First-principles data

Ga₃Sr₂Zn (Cm) by HSE03 -> density of states N(E) averaged over approximately EF ± 0.2 eV 0.304 states/eV per atom
Al₃PdSi₂Zr₃ (P6̄2m) by DFT-LDA -> density of states N(E) averaged over approximately EF ± 0.2 eV 0.675 states/eV per atom
PbS2 (Pa-3) by r²SCAN+rVV10 -> cell volume per atom 27 Å³/atom
CsRbLu2O4 (P-6m2) by MACE-MPA-0 (machine-learned potential) -> E_f -2.9 eV per atom
Al₅N₄Sb (R3m) by GGA-PBEsol -> density of states N(E) averaged over approximately EF ± 0.2 eV 0.097 states/eV per atom
Cu₂Hf (P6/mmm), +2.25% biaxial strain in the (0001) plane, other dimensions held by PET-OMat-S (machine-learned potential) -> strain energy 13.71 meV per atom, mean in-plane normal stress in the tension-positive convention 6.095 GPa
Si4C3Ge (Pmm2), -1% biaxial strain in the (001) plane by r²SCAN (remark: doubtful) -> strain energy 2.435 meV per atom
Co₄GeSi (P4/mmm) by optB86b-vdW -> cell volume per atom 13 Å³/atom
HfInS₂ (R3̄m) by GGA-PBEsol -> E_f -1.2 eV per atom
Sc2AgCu (Cmcm) by r²SCAN+D3(BJ)-ATM -> cell volume per atom 18 Å³/atom
Sr2YAgSe4 (P2/m) by DFT-LDA -> hole eff. mass (directional harmonic avg.) 0.481 m_e
CaGa2S2Te2 (C2) by HISS -> transverse wave speed cT in a polycrystalline solid 2.005 km/s, Debye temperature (elastic) 216.7 K
Ba₆SSe₃Te₂ (C2/m) by r²SCAN (remark: doubtful) -> CBM effective mass 0.41 m_e
GaGeRu₂ (Fm3̄m) by HSE -> E_f -0.5 eV per atom
Ca₂FeO₃ (Immm) by HSE (remark: not the ground state) -> mass density 4.086 g/cm3, avg. NN distance rNN 2.246 Å, cell length a 5.735 Å, b lattice parameter 9.713 Å, unit-cell parameter c 5.735 Å, β angle of the conventional unit cell 110.6 °
C₂Ta₂Ti (Immm) by r²SCAN+SOC -> cell volume per atom 13 Å³/atom
AgI₄Rb₂Tl (P2/m) by SevenNet-0+D3(BJ) (machine-learned potential) -> E_f -1.2 eV per atom
Ag₂LaPb₂Sr (P3̄m1) by HSE -> density of states N(E) averaged over approximately EF ± 0.2 eV 0.344 states/eV per atom
Hf₃N₆Nb₂Zr (P6̄m2) by MACE-MPA-0 (machine-learned potential) -> GH 160.5 GPa, E_Hill 408.2 GPa, C11 521.0 GPa, C12 175.5 GPa, C13 187.6 GPa, C33 536.5 GPa
In2Al2NAs3 (P3m1) by HSE -> cell volume per atom 22 Å³/atom
Cu₄LaZn (F4̄3m), on the lattice of LaAuCu4 by r²SCAN -> ρ(300 K) 33 uOhm cm
SiZn₂ (Fm3̄m), +2% biaxial strain in the (001) plane by DFT-LDA -> lowest optical phonon frequency at Γ (imaginary shown as negative) 128.2 cm⁻¹
Li2MgCdN2 (R3m) by r²SCAN -> cell volume per atom 11 Å³/atom
CaGe₂Rh₂ (I4/mmm) by r²SCAN -> cell volume per atom 18 Å³/atom